Simulation summary

1. monoclinic HfO2 (P21/c), Al on Hf's site next to Nb on Hf's site, charge -1, spin 1/2, about C1 symmetry, nucleus: O with 1 Nb at 2.03 Å and 2 Hf at 2.08 to 2.10 Å, 2.03 Å from the atom with the most spin: r²SCAN on HSE06 geometries electric quadrupole interaction constant eQV_zz/h of O-17 2.50 MHz, spin density integrated over the atom's Voronoi cell 0.035 electrons